First-principles data

According to PBE0-D3(BJ) on r2SCAN+rVV10 geometries, the reaction Si-O + NH3 → Si-NH2 + H-O of one molecule with one Si-O bond in amorphous phase of SiO2 (for one representative 1.61 Å Si–O bond, attacked Si coordinated by 4 O, leaving O by 2 Si, Si–O–Si angle 158°) (remark: barely checked against measurements; a learned potential made the glass; probably about 0.2 eV too low, to judge by coupled cluster on molecules) has a transition state energy ETS (referenced to the free gas and pristine glass) of 1.73 eV.